Simulation summary

DFT (r2SCAN) run on GaCa₂Ge₃ (P6₃/mmc) finished: calculated density = 4.48 g/cm³, energy relative to competing phases = 77 meV atom⁻¹, E_coh = 3.62 eV per atom, DOS(E_F) = 0.29 per eV per atom
rev-vdW-DF2 run on GeBr₅Cl (P1) finished: calculated density = 3.58 g/cm³, energy relative to competing phases = 86 meV atom⁻¹